formula & space group & system & experiment & method & computed band gap [eV] \\
\hline
wurtzite AlP & P63mc & at 0.5 GPa & AlP (F-43m) at ambient pressure: band gap = 2.45 eV (300 K) & revPBE & 2.0 \\